First-principles data

Task: estimate the r2SCAN+rVV10 result for NH3/Ag(111), clean surface (non-dissociative adsorption, θ = 0.87 nm⁻²).
Answer: shortest bond from adsorbate N to surface Ag 2.38 Å and largest change in N-H bond length on adsorption 0.001 Å